* rhombohedral barium metatitanate, -1.5% uniaxial strain along [0001], other dimensions held: PET-MAD-S 1.6 (machine-learned potential) E_strained − E_unstrained 2.209 meV per atom, axial stress under uniaxial loading (tensile positive) -3.707 GPa
* trigonal Zn2SeTe in P3m1: DFT-LDA (remark: without LO-TO splitting) ω_max(Γ) 223 cm-1